Task: estimate the MACE-MPA-0+D3(BJ) (machine-learned potential) result for lutetium(III) sulfide (R-3m, rhombohedral) (-1% equibiaxial strain in (0001)).
Answer: average volume per atom 24 A^3/atom

Q: What does PET-OMat-S (machine-learned potential) give for Co2BiO6 (P-31m)?
A: The elastic stiffness c44 is 80.86 GPa, the Poisson's ratio (Hill) is 0.255, the speed of sound (longitudinal, polycrystalline) is 5.542 km s⁻¹, the shear sound speed (polycrystalline) is 3.179 km s⁻¹ and the θD from the mean sound velocity is 474.1 K.

Task: estimate the r2SCAN result for VIn4 (Im-3m).
Answer: bulk modulus K 62 GPa

Q: What does MS-PBEl give for Br2F2Ru (Cmmm, orthorhombic) (remark: not the ground state)?
A: The effective mass of electrons is 2.05 mₑ.

Task: estimate the PET-OMat-S (machine-learned potential) result for hafnium titanium cobalt antimonide (Hf3Ti3CoSb2) (P-62m, hexagonal).
Answer: lowest zone-center optical phonon frequency (negative if imaginary) 83.63 cm^-1

Task: estimate the HSE06 result for barium iron lead oxide (Ba3Fe2PbO9) (P-3m1, trigonal) (remark: not the ground state).
Answer: near-Fermi-level density of states (DOS, window half-width ≈ 0.4 eV) 0.080 states/eV per atom, electron spin polarization in an energy window around EF 95.48 % and highest spin magnetic moment among all atomic sites 3.693 μ_B

Task: estimate the MACE-MPA-0 (machine-learned potential) result for the Pd-Au-Ag compound Pd6Au5Ag (P2/m, monoclinic).
Answer: bulk modulus K 133 GPa

Task: estimate the HSE06 result for rubidium magnesium tin silicide (Rb4Mg2SnSi) (Amm2, orthorhombic) (fixed Cs4Mg2SnSi cell).
Answer: theoretical band-gap energy 0.2 eV

Task: estimate the r2SCAN+rVV10 result for GeScTe4 (Cmc2_1, orthorhombic) (under 1.5 GPa).
Answer: near-Fermi-level density of states (DOS, window half-width ≈ 0.4 eV) 0.379 states/eV per atom

Task: estimate the HSE06 result for chromium cobalt germanide (Cr2CoGe) (P4/mmm, tetragonal) (remark: doubtful: the cell is unstable against strain in DFT).
Answer: elastic stiffness c11 231.9 GPa, elastic stiffness c12 313.2 GPa, elastic stiffness c13 176.4 GPa, elastic stiffness c33 403.1 GPa and elastic stiffness c44 112.9 GPa

Q: What does PBEsol give for the La-Os compound LaOs2 (Fd-3m, cubic) (fixed UOs2 cell)?
A: The average nearest-neighbor distance is 2.782 Å and the La-site bond length averaged over the 16 nearest neighbours is 3.118 Å.

Q: What does PBEsol give for nickel germanide (NiGe4) (P3_121, trigonal)?
A: The E_f is -0.1 eV per atom.

Task: estimate the GAM result for the Cr-Ir compound CrIr (P4/mmm, tetragonal) (fixed VIr cell).
Answer: theoretical band-gap energy 0.0 eV

Task: estimate the PBEsol result for the Co-Fe compound CoFe (C2/m, monoclinic) ((001) in-plane biaxial strain of +3%, no out-of-plane cell relaxation).
Answer: average nearest-neighbor distance 2.413 Å, minimum first-shell distance around Co 2.416 Å and distance from Co to its farthest first-shell neighbor 2.498 Å

Q: What does r2SCAN give for CaLu2O4 (Fd-3m)?
A: The Voigt–Reuss–Hill shear modulus is 50.79 GPa, the polycrystalline Young's modulus (Hill) is 134.5 GPa, the elastic stiffness c11 is 173.2 GPa, the elastic stiffness c12 is 104.0 GPa and the elastic stiffness c44 is 65.74 GPa.

Task: estimate the r2SCAN result for HfZr2Ni4Ge4 (Immm).
Answer: near-Fermi-level density of states (DOS, window half-width ≈ 0.4 eV) 0.404 states/eV per atom, Voigt–Reuss–Hill shear modulus 94.43 GPa, polycrystalline Young's modulus (Hill) 238.5 GPa, Poisson's ratio (Hill) 0.263, speed of sound (longitudinal, polycrystalline) 5.716 km s⁻¹ and shear sound speed (polycrystalline) 3.241 km s⁻¹